Simulation summary

crystal & symmetry & functional & result \\
\hline
Cu₂MnZn₆ & C2/m & r²SCAN & mean Bader basin volume (Mn) 12.2 Å³; mean Bader basin volume (Cu) 13.4 Å³; mean Bader basin volume (Zn) 13.5 Å³ \\
CNSb₂Ti₄ & P3̄m1 & r²SCAN & mean Bader basin volume (Ti) 9.7 Å³; mean Bader basin volume (C) 14.3 Å³; mean Bader basin volume (Sb) 26.0 Å³; mean Bader basin volume (N) 12.4 Å³ \\
AlLa₆Y & P4/mmm & r²SCAN & mean Bader basin volume (La) 33.2 Å³; mean Bader basin volume (Y) 33.1 Å³; mean Bader basin volume (Al) 37.0 Å³ \\
CuMnTe₄ & P2/m & r²SCAN+rVV10 & mean Bader basin volume (Cu) 14.3 Å³; mean Bader basin volume (Mn) 12.8 Å³; mean Bader basin volume (Te) 32.4 Å³ \\